Calculated properties

- ZrO2(-111) (monoclinic, hydroxylated, bridging OH at 4.5 nm⁻²), surface O atom (bonded to 3 Zr; 1.8 Å below the surface's top heavy atom; one of 3 alike): r2SCAN+rVV10 shortest O–Zr bond 2.05 Å, longest O–Zr bond 2.15 Å